Computed values

| formula | system | method | remark | result |
|---|---|---|---|---|
| reaction GaH2Br(g) + e⁻ → GaH2(g) + Br⁻(g) | - | ωB97M-V//ωB97X-D3(BJ) | not checked against measurements | thermochemical threshold Eth(0 K) 0.66 eV |
| gas-phase dissociative ionization e⁻ + Nb(NtBu)Cl2 → Nb(NtBu)Cl⁺ + Cl + 2 e⁻ | - | ωB97M-V//ωB97X-D3(BJ) | not checked against measurements | thermochemical threshold Eth(0 K) 11.78 eV |
| tetragonal (P42/nmc) Hf0.5Zr0.5O2 with Ce on 6.25% of the cation sites | clamped to the polar phase's (001) plane at -3% biaxial strain, in its own lowest orientation, one quasi-random Hf15Zr15Ce2O64 cell | r2SCAN | the same calculation in r2SCAN+rVV10 missed its lab check | mean static k value at fixed strain 53.6; static relative permittivity perpendicular to the film (constant strain, fourfold axis normal to the film) 18.6; smallest principal component of the clamped static dielectric tensor 18.6; intermediate principal static dielectric constant at constant strain 60.4; highest principal static k value at fixed strain 81.8 |
| monoanion [Si(C2H3NO2)(OH)3]⁻ in water solution | trigonal bipyramidal, singlet, ligand bound by 1 O on N and 1 carbonyl O; ligand, in any protonation state: acetohydroxamate | ωB97M-V/SMD//B3LYP-D4 with 12 explicit outer waters | - | total charge on the outer waters from IAO population analysis -0.35 e |
| α-cristobalite SiO2(101) with 4.9 Q3 silanols (single Si-OH) per nm² | reaction O-InMe2* + NH3 → O-InMe(NH2)* + CH4 (co-reactant's ligand exchange; following O-H* + InMe3 → O-InMe2* + CH4; the grafted In is bonded to one O and one OH of the surface), 1.63 nm² slab cell | ωB97M-V//r²SCAN+rVV10 | r2SCAN+rVV10 missed its lab check on barriers | activation energy from the adsorbed state 1.25 eV; transition-state energy relative to the separated reactants 0.43 eV; activation energy of the reverse reaction starting from the adsorbed products 1.14 eV |
| amorphous InGaZnO4 (cooled at 3 K/ps) | O atom (bonded to 1 In and 3 Zn; 3.64 Å from the defect) at an O vacancy (charge +2; the missing O was bonded to 1 In, 1 Ga and 2 Zn; nearest metals Zn at 2.1 Å, In at 2.2 Å, Zn at 2.3 Å, Ga at 2.6 Å and Ga at 3.6 Å) | r2SCAN | not checked against measurements; a learned potential made the glass; includes a lasting rearrangement of the glass; without the cell's charged background, about 0.2 eV higher per unit of positive charge; with the core hole its sign may differ | initial-state O 1s core-level binding energy shift relative to the O average in the defect-free film -0.25 eV; initial-state O 1s core-level binding energy shift relative to the same atom in the defect-free structure -0.47 eV |
| dissociation of adsorbed CH3CH into adsorbed CH3C and H on Ir(111) | - | r²SCAN+rVV10//rev-vdW-DF2 | the same calculation in rev-vdW-DF2 missed its lab check; the saddle is mainly another motion than the bond's breaking | activation energy from the adsorbed reactant 0.02 eV |
| amorphous 1:4:1 indium-gallium-zinc oxide | Ga atom (bonded to 5 O; 2.55 Å from the defect) at an O vacancy holding two H (charge +2; as one H on metal and a hydroxyl; the missing O was bonded to 3 Ga; nearest metals Ga at 1.8 Å, Ga at 2.4 Å, Ga at 2.8 Å, Ga at 2.9 Å and Ga at 3.1 Å) | r2SCAN | such values missed their lab check; a learned potential made the glass | ⁷¹Ga quadrupolar coupling constant C_Q -5.3 MHz; EFG asymmetry parameter η 0.88 |
| amorphous 5:1:6 indium-gallium-zinc oxide | O atom (bonded to 3 In and 1 Zn; 3.96 Å from the defect) at an O vacancy holding two H (charge 0; as two H on metals; the missing O was bonded to 2 In and 1 Ga; nearest metals Ga at 1.8 Å, In at 2.1 Å, Zn at 3.0 Å, In at 3.2 Å and Zn at 3.4 Å) | r2SCAN | not checked against measurements; a learned potential made the glass; includes a lasting rearrangement of the glass; with the core hole its sign may differ | initial-state O 1s core-level binding energy shift relative to the O average in the defect-free film 0.22 eV; initial-state O 1s core-level binding energy shift relative to the same atom in the defect-free structure -0.02 eV |
| dissociation of adsorbed MoH2 into adsorbed MoH and H on Mo(321) | - | rev-vdW-DF2 | - | Mo-H bond length in the transition state (breaking bond) 2.79 angstrom; abs(ν_imag) at the TS, rigid slab 295 cm-1; net adsorbate charge at the transition state from Bader analysis -0.80 e; ZPE correction to Ea,fwd -0.04 eV |
| gaseous MoFCl5 | name: pentachlorofluoromolybdenum | ωB97M-V without VV10//ωB97X-D3(BJ) | not checked against measurements | α_iso (static, electronic) 19.9 Å^3 |
| GaN(10-10)-supported Pt_6 cluster (bare support) | lowest-energy isomer identified, without surface reaction | HSE06+D3(BJ)//r²SCAN+rVV10 | the same calculation in r2SCAN+rVV10 missed its lab check; a larger cell may hold a lower, longer shape | energy gain per atom on clustering of isolated adatoms (positive if clustering is favourable) 0.82 eV; Eb = (E_slab + n E_atom − E_cluster/slab)/n 4.63 eV; energy to split into supported clusters of 4 and 2 atoms 2.09 eV |